r2SCAN meta-GGA predicts that a (010)-oriented surface of Ti₃BO (Cmcm) has a workfunction of 3.92 eV.
r2SCAN meta-GGA gives W35C37 (P-6m2) a K_0 of 398 GPa.
HSE06 hybrid DFT predicts that Ca₃CdO₄ (P4/mmm) has a calculated band-gap energy of 3.25 eV.
r2SCAN+rVV10 gives a (111̄)-oriented surface of In₂SbSe₂ (C2/m) (remark: perhaps lowered by a distortion) a surface energy of 0.55 J/m2.